Computed values

At the r²SCAN level, GaS8Ti2V2 (space group No. 44) shows a free-carrier plasma frequency of 0.22 eV, an rms band velocity at the Fermi level of 1.09 ×10⁵ m/s, a plasma frequency along the direction where it is lowest of 0.09 eV, a Drude plasma energy (maximum over directions) of 0.27 eV and a resistivity–mean free path product along the best axis of 924 ×10⁻¹⁶ Ω m². At the r²SCAN level, Cu2Ag3Zn7 (space group P2/m) shows a free-carrier plasma frequency of 6.88 eV, an rms band velocity at the Fermi level of 11.2 ×10⁵ m/s, a product of resistivity and mean free path of 12.1 ×10⁻¹⁶ Ω m², a plasma frequency along the direction where it is lowest of 6.12 eV, a Drude plasma energy (maximum over directions) of 7.68 eV and a resistivity–mean free path product along the best axis of 9.90 ×10⁻¹⁶ Ω m². According to r²SCAN, CoP4Ru (space group No. 10) has a free-carrier plasma frequency of 2.19 eV, an rms band velocity at the Fermi level of 3.92 ×10⁵ m/s, a product of resistivity and mean free path of 40.9 ×10⁻¹⁶ Ω m², a plasma frequency along the direction where it is lowest of 1.56 eV, a Drude plasma energy (maximum over directions) of 2.91 eV and a resistivity–mean free path product along the best axis of 23.2 ×10⁻¹⁶ Ω m². According to r2SCAN+rVV10, Ag2SbS3 (space group Imm2) has a free-carrier plasma frequency of 2.45 eV, an rms band velocity at the Fermi level of 4.77 ×10⁵ m/s, a product of resistivity and mean free path of 48.4 ×10⁻¹⁶ Ω m², a plasma frequency along the direction where it is lowest of 0.85 eV, a Drude plasma energy (maximum over directions) of 4.01 eV and a resistivity–mean free path product along the best axis of 20.5 ×10⁻¹⁶ Ω m². According to r²SCAN, AlBaGa2Mg (space group No. 119) has a free-carrier plasma frequency of 4.02 eV, an rms band velocity at the Fermi level of 6.67 ×10⁵ m/s, a product of resistivity and mean free path of 21.4 ×10⁻¹⁶ Ω m², a plasma frequency along the direction where it is lowest of 2.97 eV, a Drude plasma energy (maximum over directions) of 4.45 eV and a resistivity–mean free path product along the best axis of 18.1 ×10⁻¹⁶ Ω m². According to r²SCAN, Ni3Y2 (space group No. 64) has a free-carrier plasma frequency of 2.63 eV, an rms band velocity at the Fermi level of 2.73 ×10⁵ m/s, a product of resistivity and mean free path of 20.7 ×10⁻¹⁶ Ω m², a plasma frequency along the direction where it is lowest of 2.51 eV, a Drude plasma energy (maximum over directions) of 2.80 eV and a resistivity–mean free path product along the best axis of 17.3 ×10⁻¹⁶ Ω m². At the r²SCAN level, CaGa2Mg (space group No. 62) shows a free-carrier plasma frequency of 3.36 eV, an rms band velocity at the Fermi level of 5.05 ×10⁵ m/s, a product of resistivity and mean free path of 23.8 ×10⁻¹⁶ Ω m², a plasma frequency along the direction where it is lowest of 2.86 eV, a Drude plasma energy (maximum over directions) of 3.81 eV and a resistivity–mean free path product along the best axis of 18.2 ×10⁻¹⁶ Ω m². At the r²SCAN level, Rh5Ti (space group No. 65) shows a free-carrier plasma frequency of 5.15 eV, an rms band velocity at the Fermi level of 3.62 ×10⁵ m/s, a product of resistivity and mean free path of 7.60 ×10⁻¹⁶ Ω m², a plasma frequency along the direction where it is lowest of 4.05 eV, a Drude plasma energy (maximum over directions) of 5.73 eV and a resistivity–mean free path product along the best axis of 6.42 ×10⁻¹⁶ Ω m². According to r²SCAN, Hf4N2PZn (space group No. 187) has a free-carrier plasma frequency of 3.35 eV, an rms band velocity at the Fermi level of 5.47 ×10⁵ m/s, a product of resistivity and mean free path of 24.2 ×10⁻¹⁶ Ω m², a plasma frequency along the direction where it is lowest of 2.74 eV, a Drude plasma energy (maximum over directions) of 3.62 eV and a resistivity–mean free path product along the best axis of 21.1 ×10⁻¹⁶ Ω m². According to r²SCAN, CaCo2Si2 (space group No. 139) has a free-carrier plasma frequency of 4.15 eV, an rms band velocity at the Fermi level of 5.55 ×10⁵ m/s, a product of resistivity and mean free path of 16.2 ×10⁻¹⁶ Ω m², a plasma frequency along the direction where it is lowest of 3.72 eV, a Drude plasma energy (maximum over directions) of 4.91 eV and a resistivity–mean free path product along the best axis of 12.8 ×10⁻¹⁶ Ω m². According to r²SCAN, In3Rh2 (space group No. 71) has a free-carrier plasma frequency of 5.70 eV, an rms band velocity at the Fermi level of 7.82 ×10⁵ m/s, a product of resistivity and mean free path of 12.5 ×10⁻¹⁶ Ω m², a plasma frequency along the direction where it is lowest of 4.42 eV, a Drude plasma energy (maximum over directions) of 6.55 eV and a resistivity–mean free path product along the best axis of 9.15 ×10⁻¹⁶ Ω m². According to r²SCAN, ScTi2Al2 (space group P4/mbm) has a free-carrier plasma frequency of 1.27 eV, an rms band velocity at the Fermi level of 0.97 ×10⁵ m/s, a product of resistivity and mean free path of 32.8 ×10⁻¹⁶ Ω m², a plasma frequency along the direction where it is lowest of 1.23 eV, a Drude plasma energy (maximum over directions) of 1.35 eV and a resistivity–mean free path product along the best axis of 29.9 ×10⁻¹⁶ Ω m².